Calculated properties

## La substituting for Hf paired with an O vacancy at the 180° domain wall on (110) in polar orthorhombic (Pca2₁) Hf0.5Zr0.5O2, with the tetragonal pattern reversed and the polar layers in register, cations ordered in planes that alternate along c, charge +1, defect at (0, 0, 0) and (0.25, -0.25, -0.25) of the non-polar parent's cell, 3-fold O site, one defect per 74 Å² of wall, wall moving with oxygen crossing the cation plane
r2SCAN+rVV10 results
remark: not checked against measurements; the defect changes its form as the wall passes; a layer can be half reversed, so the wall's places are only nominal; the wall slides freely from some places; depends on the cell's width; uncorrected for its images' field, which can attract the wall
overall migration barrier of the domain wall past the defect in the easier direction: 0.988 eV
overall energy barrier for the domain wall to pass the defect, harder direction: 1.469 eV

## La_Hf at the 180° domain wall on (010) in polar orthorhombic HfO2 (space group Pca2_1), with the tetragonal pattern kept and the polar layers in register, at -2% biaxial strain across the polar axis, charge -1, defect at (0, 0, 0) of the non-polar parent's cell, one defect per 52 Å² of wall, wall moving with oxygen staying in its cation tetrahedron
HSE06 on r2SCAN+rVV10 geometries results
remark: not checked against measurements; the wall slides freely from some places; uncorrected for its images' field, which can attract the wall
overall migration barrier of the domain wall past the defect in the easier direction: 0.483 eV
overall energy barrier for the domain wall to pass the defect, harder direction: 0.830 eV